DFT results

Compound & Symmetry & System & Functional & Median free path (heat carriers) [nm] & Median speed (heat carriers) [km/s] & Median lifetime (heat carriers) [ps] \\
\hline
CaPtF6 & P-31c & at 300 K & r2SCAN meta-GGA & 7.8 & 1.9 & 4.1 \\
ZrS2 & P21/m & at 300 K & r2SCAN meta-GGA & 45 & 2.9 & 14 \\